Computed values

1. MoAl2 in Cmcm: r2SCAN Im ε_inter at ħω = 3 eV 16, Im ε_inter at ħω = 5 eV 13
2. YCo₄Al₈ in No. 139: r2SCAN Im ε_inter at ħω = 0.5 eV 81, Im ε_inter at ħω = 0.75 eV 57, Im ε_inter at ħω = 1 eV 41, Im ε_inter at ħω = 1.25 eV 31, Im ε_inter at ħω = 1.5 eV 20, Im ε_inter at ħω = 2 eV 15